Computed values

| Compound | Symmetry | System | Theory | Remark | E_f [eV] |
|---|---|---|---|---|---|
| Ti2Ge | P4/nmm | neutral native titanium interstitial (Ti_i), Ti-rich limit, 24-atom supercell | DFT-PBEsol | - | 3.2 |
| Ga2Al6As5Sb3 | Cm | neutral As interstitial, 48-atom cell, from the pure elements | PBEsol+D3(BJ) | doubtful: it includes the strain energy of another functional's geometry | 2.1 |
| V3W5 | P4/mmm | neutral V vacancy (site 1 of 2), 32-atom cell, V-rich | DFT-PBEsol | - | 4.3 |
| ordered Zr0.5Ti0.5WSi4 | C222 | neutral silicon-site vacancy (V_Si) (next to 9 Si, 1 Ti, 2 W and 2 Zr), 24-atom supercell, elemental reference states | AM05 | doubtful: it includes the strain energy of another functional's geometry | 2.2 |
| MoRhP | Pnma | neutral phosphorus-on-rhodium antisite (P_Rh), 24-atom supercell, elemental reference states | BEEF-vdW | doubtful: it includes the strain energy of another functional's geometry | 3.3 |
| MgCd2ZnO4 | Cm | neutral Cd vacancy (site 4 of 4), 32-atom cell, from the pure elements | r2SCAN+D3(BJ) | doubtful: it includes the strain energy of another functional's geometry | 5.6 |
| TaNb12Sb3 | Pmmm | neutral Nb vacancy (site 1 of 5), 32-atom cell, from the pure elements | r2SCAN+SOC | doubtful: it includes the strain energy of another functional's geometry | 3.6 |
| GaAlBN3 | P21 | neutral gallium-site vacancy (V_Ga), 36-atom supercell, elemental reference states | DFT (LDA) | doubtful: it includes the strain energy of another functional's geometry | 6.6 |
| La2Pd3IrSn4 | P-4m2 | neutral tin-site vacancy (V_Sn) (site 1 of 3), 30-atom supercell, elemental reference states | N12 | doubtful: it includes the strain energy of another functional's geometry | 2.1 |
| ZrCu3 | C2/m | neutral Cu vacancy (site 2 of 3), 36-atom cell, Zr-rich | DFT-HSE06 | doubtful: it includes the strain energy of another functional's geometry | 0.9 |
| Sc3FeGa3Sn2 | P-62m | neutral iron-on-gallium antisite (Fe_Ga), 27-atom supercell, elemental reference states | r2SCAN+rVV10 | doubtful | 0.6 |
| Ni2GaS3 | Cc | neutral S-on-Ni antisite (site 1 of 2), 36-atom cell, from the pure elements | DFT-PBEsol | - | 1.8 |
| CsGeBrI2 | P1 | neutral germanium-site vacancy (V_Ge), 30-atom supercell, elemental reference states | DFT-PBEsol | doubtful | 1.1 |
| ordered K1.5Na0.5ZnSn | Pm | neutral sodium-site vacancy (V_Na), 32-atom supercell, elemental reference states | r2SCAN+rVV10 | doubtful: it includes the strain energy of another functional's geometry | 1.1 |
| FrHO | Cmc21 | neutral native francium interstitial (Fr_i), 36-atom supercell, elemental reference states | DFT-r2SCAN | doubtful: it includes the strain energy of another functional's geometry | 6.0 |
| Sn2Ge3Si7 | Pm | neutral germanium-on-silicon antisite (Ge_Si) (site 4 of 7), 24-atom supercell, elemental reference states | PET-OMat-S (machine-learned potential) | - | -0.1 |